DFT results

- RuAsP in Pmn21, +1% biaxial strain in the (001) plane: PET-OMat-S+D3(BJ) (machine-learned potential) volume 15.6 Å³ per atom
- Y4Au3Li in P4/mmm, -1.2% biaxial strain in the (001) plane: LDA calculated band gap 0.00 eV
- Ga7AlAs7P in R3m: r²SCAN density 4.950 g/cm³, mean distance to the nearest neighbour 2.435 Å, lattice constant a 3.989 Å, lattice constant c 78.16 Å, mean distance from the P site to its 4 nearest neighbours 2.405 Å
- BaMg2N2 in P-3m1: PBEsol calculated band gap 1.00 eV
- Mg4ZnCdO6 in C2/m: HSE06 calculated band gap 4.17 eV
- Cd4SnGeO8 in C2/m, +1.5% biaxial strain in the (010) plane, other dimensions held: r²SCAN energy relative to the unstrained cell 6.012 meV/atom, mean in-plane stress, positive in tension 4.674 GPa
- LiAgTa2O6 in R3: OFR2 electron effective mass 1.01 electron masses
- O in P42/mnm: LDA (remark: without LO-TO splitting) highest zone-center phonon 1585 cm⁻¹
- Mg3HgO4 in Cmmm: SevenNet-0 (machine-learned potential) volume 11.2 Å³ per atom
- AlZn3 in R-3m, +3% biaxial strain in the (0001) plane: r²SCAN volume 15.2 Å³ per atom
- BaSiN2 in I-42d: HSE06 lowest optical phonon at the zone centre (negative if imaginary) 87.09 cm⁻¹
- SbAs3O2S4 in Cm: HSE06+D3(BJ) (remark: doubtful) hole mass (harmonic mean over directions) 3.082 m_e